Simulation summary

| formula | symmetry | theory | remark | ΔE_mix vs. C2/c AgAuCl4 and C2/c AgAuBr4 [meV per atom] |
|---|---|---|---|---|
| triclinic Ag2Au2Br3Cl5 | P1 | PBEsol+D3 | doubtful: it includes the strain energy of another functional's geometry | -1.554 |
| triclinic AgAuBr2Cl2 | P-1 | r²SCAN+D3(BJ)-ATM+SOC | - | 2.465 |